Calculated properties

| Compound | Symmetry | Case | Theory | Result |
|---|---|---|---|---|
| Ge₃Se₂Te | P3m1 | - | HSE06 | theoretical energy band gap 0.80 eV |
| BaAuAlF₆ | P312 | pressurized to 1.5 GPa | DSH | theoretical smallest direct gap 6.449 eV |
| HfInS₂ | R-3m | - | mBEEF | mean atomic volume 25.1 Å^3/atom |
| Sc₂GaSb | Cmcm | -3.6% axial strain in the [001] direction | HSEsol | mean atomic volume 21.8 Å^3/atom |